Computed values

Mg2ScNbN4 (space group P2/m) was studied in DFT (r2SCAN), where its compression modulus equals 198 GPa.
C-type RhP3O9 was studied in r2SCAN+SOC, where its valence-band spin splitting equals 6 meV and its spin-splitting energy ΔE (CB) equals 0.00 meV.
Within DFT (r2SCAN), Mn2Pt9Cu (space group P4/mmm, no. 123) is found to have a compression modulus of 232 GPa.
Within DFT (r2SCAN), ScZn2In (space group Amm2, no. 38) is found to have a maximum ρλ over the transport axes of 22.0 ×10⁻¹⁶ Ω m².